First-principles data

CH2CHCHCO adsorbed on Rh(111) was studied in rev-vdW-DF2, where its shortest interfacial C–Rh bond, adsorbate C to surface Rh equals 2.04 angstrom, its shortest interfacial O–Rh bond, adsorbate O to surface Rh equals 2.09 angstrom, its longest C–H bond in the adsorbed species equals 1.10 angstrom, its longest C-C bond length in the adsorbate equals 1.46 angstrom and its carbon–oxygen bond length in the adsorbate equals 1.29 angstrom.